{"formula": "CrCuBaAs2", "sg": "No. 119", "case": "uud state", "xc": "HISS", "computed band gap [eV]": 0.00}
{"formula": "Mo2WS6", "sg": "No. 187", "xc": "BEEF-vdW", "volume [Å³ per atom]": 19.9}